We ran ωB97M-V//r2SCAN+rVV10 on the reaction [C4H9S]* + Ru(EtCp)2 → EtCp* + [C4H9S]Ru(EtCp)* (Ru(EtCp)2 = bis(ethylcyclopentadienyl)ruthenium) at a full inhibitor layer of butanethiol (bound by BuSH + OH* → C4H9S* + H2O; 3.0 per nm²), less one molecule per cell, on hydroxylated monoclinic ZrO2(-111) with 4.5 bridging OH nm⁻² (supercell area of 1.33 nm²) (remark: not checked against measurements; the separated products may be too high) and found that its reaction energy including product desorption, relative to the separated reactants is 3.23 eV.
When the elementary step CH3OH* + Br* ⟶ CH3O* + HBr* on Br-precovered Mo(110) at 5.3 Br per nm² (A = 1.12 nm²) is calculated with rev-vdW-DF2 (remark: not checked against measurements; the layer rearranges into a higher form than its reference, and a lower one may exist), the reaction energy for separately adsorbed reactants and products is 0.75 eV.
We ran RPBE//rev-vdW-DF2 on Al(Me-amd)I2* → Al(Me-amd)I* + I* on the Al/Co-terminated CoAl(110) surface (Me-amd: N,N'-dimethylacetamidinate) (remark: this method puts whole depositions too far uphill; an adsorbate has partly split; a bond is so stretched that an adsorbate may be little more than its pieces) and found that its reaction energy for separately adsorbed reactants and products is -0.45 eV.
When the surface reaction Ru(CO)3_ads → Ru(CO)2_ads + CO_ads over Ru(10-15) is calculated with optB88-vdW//rev-vdW-DF2 (remark: this method puts whole depositions too far uphill), the reaction energy for separately adsorbed reactants and products is -0.20 eV.